Computed values

Task: estimate the rev-vdW-DF2 result for an ordered monolayer of the phosphonic acid C18H39O3P (R-PO(OH)2 → RPO3* + H2, R = octadecyl) on bare Cu(111) (remark: not checked against measurements; a small difference, which magnifies errors; at one density or more, includes a rearrangement of the surface).
Answer: differential reaction energy per molecule from 4.55 to 5.21 molecules/nm² (negative = favorable) 0.0 eV